## Al₃BN₂P₂ in P4̄m2, no. 115
PET-OMAD-S (machine-learned potential) results
compression modulus: 146 GPa

## Ga₃NPSb in P3m1, no. 156, [0001], [112̄0] shear strain component = +2.25%
DFT (PBEsol) results
lowest q = 0 optical phonon frequency ν_opt (minus sign if imaginary): 44.12 1/cm

## Sc₃GaC in P6₃/mmc, no. 194
MACE-MPA-0 (machine-learned potential) results
atomic volume: 18.0 A^3/atom

## HfSe₂I₂ in C2/m, no. 12
r2SCAN+D3(BJ) results
mh* (harmonic average over directions): 1.577 m_0